DFT results

DFT-PBEsol run on ferroelectric LiTaO3 [R3c], +1.6% uniaxial strain along [0001] finished: elastic strain energy = 1.862 meV/atom, σ_uniaxial (tensile > 0) = 3.567 GPa
GFN1-xTB (tight binding) run on monoclinic GeSi5 [C2/m], -2% axial strain in the [010] direction finished: elastic strain energy = 3.401 meV/atom, σ_uniaxial (tensile > 0) = -2.478 GPa
PET-OMat-S+D3(BJ) (machine-learned potential) run on HfZrS4 [C2/m], +1% biaxial strain in the (100) plane finished: elastic strain energy = 2.082 meV/atom, avg. in-plane stress (+ = tension) = 1.554 GPa
DFT-r2SCAN run on rhombohedral NaBiZr2O6 [R3], -2% equibiaxial strain in (10-10) finished: elastic strain energy = 7.102 meV/atom, avg. in-plane stress (+ = tension) = -4.246 GPa
DFT-r2SCAN run on tetragonal Pb3Ti2SnO9 [P4mm], -0.8% equibiaxial strain in (001) finished: elastic strain energy = 0.305 meV/atom, avg. in-plane stress (+ = tension) = -0.571 GPa
DFT (LDA) run on GaS [P-6m2], +3% biaxial strain in the (0001) plane, other dimensions held finished: elastic strain energy = 16.03 meV/atom, avg. in-plane stress (+ = tension) = 4.114 GPa
MACE-MPA-0 (machine-learned potential) run on monoclinic ordered PdNiGe0.5Si1.5 [Pm], (010) biaxial strain, ε_∥ = -3.6%, ε_⊥ = 0 finished: elastic strain energy = 45.92 meV/atom, avg. in-plane stress (+ = tension) = -16.33 GPa
PET-OMat-S (machine-learned potential) run on trigonal ordered In0.5Ga0.5N [P3m1], +1% equibiaxial strain in (10-10) finished: elastic strain energy = 2.402 meV/atom, avg. in-plane stress (+ = tension) = 2.743 GPa